DFT results

Task: estimate the r²SCAN result for an O atom (bonded to 2 In and 2 Zn; 3.64 Å from the defect) at interstitial H (charge -1; as a hydroxyl; nearest metals In at 2.4 Å, In at 2.5 Å, Zn at 2.6 Å, Zn at 2.8 Å and In at 3.0 Å) in amorphous In-Zn oxide (In:Zn = 1:3) (remark: such values missed their lab check; a learned potential made the glass; it may ionize in a larger cell; metals trap two of the electrons, and in HSE06 such forms are almost never as stable as charge +1).
Answer: ¹⁷O quadrupolar coupling constant C_Q 3.55 MHz and asymmetry parameter η of the electric field gradient tensor 0.29

Q: What does rev-vdW-DF2 give for the reaction AlH(CH3)2* → AlH(CH3)* + CH3* on Al/Sc-terminated Al3Sc(111) precovered with 2.5 (MeCp) per nm² (A = 2.03 nm²) (remark: this method puts whole depositions too far uphill; the surface itself rearranges; the layer rearranges into a higher form than its reference, and a lower one may exist; may include a further rebuilding of the surface)?
A: The energy change of the surface reaction, each species adsorbed on its own is -0.13 eV.

Task: estimate the r²SCAN result for a pair made of Li replacing Al and a N monovacancy (LiAl–VN) in AlN (charge -1, atom: Al with 3 N at 1.89 to 1.90 Å, 1.9 Å from the defect) (remark: the vacancy's electrons may be shared out unevenly).
Answer: QTAIM atomic charge of Al in the ground state 1.81 e and Δq_Bader(Al) relative to the pristine bulk -0.59 e

Task: estimate the r2SCAN+rVV10 result for the etch step (*Ge)2(*GeH)Ge(OH) + HF(g) + HF(g) → (*Ge)(*GeH)GeF(OH) + *GeH + HF(g) (HF breaking the Ge-Ge back bond, with a second HF as the proton's relay) on Ge(100)-(2×1) surface with one OH and one H per dimer (all OH on the same side of the dimer row) (at the Ge coordinated before reaction to one O (1.80 Å) and three Ge (2.44, 2.45, 2.52 Å), the 2.44 Å bond breaking, 1.28 nm² cell) (remark: this method missed its lab check on barriers; the relay never takes the proton).
Answer: E(TS) − E(adsorbed reactants) 1.95 eV, TS energy relative to isolated reactants 0.25 eV and ΔE‡_rev (adsorbed products → TS) 1.01 eV